Calculated properties

compound  case  theory  remark  EB(C 1s) (adsorbate-free surface E_vac = 0, calibrated to one experimental line) [eV]
amorphous SiO2 surface at a coverage of 4.1 Si-CH3 groups per nm²  C atom (in a molecule with no bond to the surface; bonded to H and 2 C; one of 4 alike) of intact adsorbed benzotriazole, θ = 0.69 nm⁻²  PBEsol ΔSCF on r²SCAN+rVV10 geometries  its lab check passed, but had no case like this; one small patch, and a learned potential made the glass  289.32